Simulation summary

MgSb2F12 (P-1), F migration by the vacancy mechanism, charge: -1, path: the easiest that leads in all three directions
functional: r2SCAN+rVV10 on a learned potential's paths
3D migration barrier: 0.78 eV

hexagonal tungsten disilicide, migration of the Si vacancy, path: the easiest that leads in all three directions
functional: r2SCAN on a learned potential's paths
3D migration barrier: 0.85 eV

BaPd₂InGa (P4/nmm), interstitial Pd (Pdᵢ) diffusion, path: the easiest that leads in all three directions
functional: r2SCAN on a learned potential's paths
3D migration barrier: 1.24 eV

Mg2C3 (C2/m), Mg migration by the interstitial mechanism, charge: 2, path: the easiest that leads in all three directions
functional: r2SCAN on a learned potential's paths
3D migration barrier: 0.63 eV

ilmenite-type zinc metasilicate, migration of the Zn vacancy, ion charge: 2, path: the easiest that leads in all three directions
functional: r2SCAN on a learned potential's paths
3D migration barrier: 0.40 eV

TaN (P-62m), N migration by the vacancy mechanism, path: the easiest that leads in all three directions
functional: r2SCAN on a learned potential's paths
3D migration barrier: 4.02 eV

ScNbO₄ (scandium niobate) (C2/m), migration of the Sc vacancy, ion charge: 3, path: the easiest that leads in all three directions
functional: r2SCAN on a learned potential's paths
3D migration barrier: 2.82 eV

NbNiB (Cmcm), interstitial B (Bᵢ) diffusion, path: the easiest that leads in all three directions
functional: r2SCAN on a learned potential's paths
3D migration barrier: 5.48 eV

tetragonal lead titanate (P4mm), migration of the Pb vacancy, ion charge: 2, path: the easiest that leads in all three directions
functional: r2SCAN on a learned potential's paths
3D migration barrier: 4.99 eV

Ba₂WO₃F₄ (Cc), migration of the F vacancy, ion charge: -1, path: the easiest that leads in all three directions
functional: r2SCAN on a learned potential's paths
3D migration barrier: 0.86 eV

Rh₇Bi₄S₄ (C2/m), migration of the S vacancy, path: the easiest that leads in all three directions
functional: r2SCAN on a learned potential's paths
3D migration barrier: 3.41 eV

In₆IrO₁₂ (R3̄), migration of the In vacancy, ion charge: 3, path: the easiest that leads in all three directions
functional: r2SCAN on a learned potential's paths
3D migration barrier: 1.85 eV

Cu2CoSnS4 (I-42m), Cu migration by the vacancy mechanism, charge: 1, path: the easiest that leads in all three directions
functional: r2SCAN on a learned potential's paths
3D migration barrier: 1.36 eV

antiperovskite Ca₃SnO (Pm3̄m), interstitial Ca (Caᵢ) diffusion, ion charge: 2, path: the easiest that leads in all three directions
functional: r2SCAN on a learned potential's paths
3D migration barrier: 0.32 eV

Ba₂HfO₄ (Pbam), migration of the Ba vacancy, ion charge: 2, path: the easiest that leads in all three directions
functional: r2SCAN on a learned potential's paths
3D migration barrier: 1.46 eV

ZnMoO₄ (zinc molybdate) (P2/c), migration of the O vacancy, ion charge: -2, path: the easiest that leads in all three directions
functional: r2SCAN on a learned potential's paths
3D migration barrier: 2.14 eV

inverse spinel zinc orthostannate (P4₁22), interstitial Zn (Znᵢ) diffusion, ion charge: 2, path: the easiest that leads in all three directions
functional: r2SCAN on a learned potential's paths
3D migration barrier: 0.52 eV

TbGa₂ (P6/mmm), migration of the Ga vacancy, path: the easiest that leads in all three directions
functional: r2SCAN on a learned potential's paths
3D migration barrier: 1.55 eV

triclinic CaGe₂O₅, migration of the Ca vacancy, ion charge: 2, path: the easiest that leads in all three directions
functional: r2SCAN on a learned potential's paths
3D migration barrier: 4.03 eV

molybdomenite (lead selenite), migration of the Pb vacancy, ion charge: 2, path: the easiest that leads in all three directions
functional: r2SCAN on a learned potential's paths
3D migration barrier: 2.59 eV

Zn₃BeS₄ (I4̄2m), interstitial S (Sᵢ) diffusion, path: the easiest that leads in all three directions
functional: r2SCAN on a learned potential's paths
3D migration barrier: 0.59 eV

orthorhombic perovskite calcium titanate, migration of the O vacancy, ion charge: -2, path: the easiest that leads in all three directions
functional: r2SCAN on a learned potential's paths
3D migration barrier: 0.42 eV

GdNiO₃ (gadolinium nickelate) (Pnma), migration of the O vacancy, path: the easiest that leads in all three directions
functional: r2SCAN+U on a learned potential's paths
3D migration barrier: 0.93 eV

Ba₁₂RhPd₅ (C2/m), interstitial Ba (Baᵢ) diffusion, path: the easiest that leads in all three directions
functional: r2SCAN+rVV10 on a learned potential's paths
3D migration barrier: 0.84 eV

Ca₄IrO₆ (R3̄c), interstitial Ca (Caᵢ) diffusion, path: the easiest that leads in all three directions
functional: r2SCAN on a learned potential's paths
3D migration barrier: 0.62 eV

calcium ferrite-type CaAl₂O₄, migration of the O vacancy, ion charge: -2, path: the easiest that leads in all three directions
functional: r2SCAN on a learned potential's paths
3D migration barrier: 1.43 eV

B4 zinc oxide, interstitial Zn (Znᵢ) diffusion, ion charge: 2, path: the easiest that leads in all three directions
functional: r2SCAN on a learned potential's paths
3D migration barrier: 0.41 eV

ScMg₂Pd₅ (I4/mmm), migration of the Pd vacancy, path: the easiest that leads in all three directions
functional: r2SCAN on a learned potential's paths
3D migration barrier: 3.23 eV

Rb₂Bi₂(SeO₃)₃F₂ (Cm), migration of the Rb vacancy, ion charge: 1, path: the easiest that leads in all three directions
functional: r2SCAN on a learned potential's paths
3D migration barrier: 2.93 eV

Ti₂S₃ (titanium(III) sulfide) (Cc), migration of the S vacancy, path: the easiest that leads in all three directions
functional: r2SCAN on a learned potential's paths
3D migration barrier: 2.16 eV

La₂SbTe (P4/mmm), interstitial La (Laᵢ) diffusion, path: the easiest that leads in all three directions
functional: r2SCAN+rVV10 on a learned potential's paths
3D migration barrier: 0.61 eV

MgRhF6 (R-3), F migration by the vacancy mechanism, charge: -1, path: the easiest that leads in all three directions
functional: r2SCAN on a learned potential's paths
3D migration barrier: 1.00 eV